Simulation summary

According to r²SCAN, ZrHfSc2CN3 (R3m, no. 160) has a G-modulus of 181 GPa and a Young's modulus of 431 GPa.

According to r²SCAN, Au2CuTi3 (P4/nmm, no. 129) has a G-modulus of 64 GPa and a Young's modulus of 168 GPa.

At the r2SCAN+U level, W4Na15O20 (P-1, no. 2) shows a G-modulus of 41 GPa and a Young's modulus of 102 GPa.

At the r²SCAN level, Lu6Nb6C11 (C2/m) shows a G-modulus of 119 GPa and a Young's modulus of 297 GPa.